the reaction AlH(CH<sub>3</sub>)<sub>2</sub>Cl* + Ir(CO)<sub>3</sub>* → Al(CH<sub>3</sub>)<sub>2</sub>Cl* + IrH(CO)<sub>3</sub>* on the Al/Ir-terminated IrAl(110) surface was studied in harmonic transition-state theory on r²SCAN+rVV10//rev-vdW-DF2 (remark: the same calculation in rev-vdW-DF2 missed its lab check on barriers), where its log₁₀(k_−1/s⁻¹), reverse step, per site with θ = 1 for each reacting adsorbate, T = 300 °C equals 7.7.